First-principles data

Q: What does r2SCAN+rVV10 give for the etch step Br2(g) → Br (on 1 Mg) + Br (on 1 O) (Br2 breaking its Br-Br bond) on MgO(100) (clean surface) (A_cell = 1.41 nm²)?
A: The TS bond distance of the Br–Br bond cleaved in the reaction is 3.69 Å.

Q: What does r2SCAN+rVV10 give for the etch step Br2(g) → Br (on 1 O and 2 Sr) + Br (on 2 Sr) (Br2 breaking its Br-Br bond) on clean tetragonal SrTiO3(001) with SrO as the outermost layer (1.21 nm² slab cell)?
A: The Br-Br distance at the transition state, a bond that the reaction breaks is 3.01 Å and the lower bound on the imaginary-mode wavenumber of the transition state is 17 cm^-1.